ferroelectric orthorhombic hafnium oxide, H_i-Mg_Hf associate by HSE06 hybrid DFT (remark: shallow levels aren't counted) → lowest stable charge -3 e
monoclinic zirconia [No. 14], La_Zr-C_O associate by HSE06 hybrid DFT (remark: shallow levels aren't counted) → lowest stable charge -3 e
beta-gallium oxide, H_i-S_O associate by HSE06 hybrid DFT (remark: shallow levels aren't counted) → lowest stable charge 1 e
quartz (silica) [No. 154], Na_i-Ga_Si associate by HSE06 hybrid DFT (remark: the host may rearrange around Ga_Si–Na_i(-2); Ga_Si–Na_i(-2) may not be converged; some electrons of Ga_Si–Na_i(-2) may be the host's own; shallow levels aren't counted) → lowest stable charge -2 e
β-Si3N4 [P63/m], C on N's site next to Mg on Si's site by HSE06 hybrid DFT (remark: C_N–Mg_Si can rearrange into a lower defect; shallow levels aren't counted) → lowest stable charge -3 e